Calculated properties

Q: What does r²SCAN give for the (11-20) surface of InGa2PAs2 (space group P3m1) (8.1 Å film) (remark: doubtful: it includes the strain energy of another functional's geometry)?
A: The E_surf is 0.61 J/m2.

Task: estimate the PET-OMat-S (machine-learned potential) result for a (001)-oriented surface of rock-salt LaTe (13.0 Å film).
Answer: E_surf 0.34 J/m2

Q: What does GGA-PBE give for a (100)-oriented surface of Ag3Cl2Br (space group No. 71) (6.0 Å film)?
A: The CBM depth below vacuum is 4.81 eV.

Task: estimate the WC result for the (0001) surface of hcp Cu (space group P63/mmc) (16.5 Å film) (remark: doubtful: it includes the strain energy of another functional's geometry).
Answer: E_surf 1.56 J/m2
Experiment gives Cu (Fm-3m) a mean surface energy of 1.7 J/m² (solid-vapor).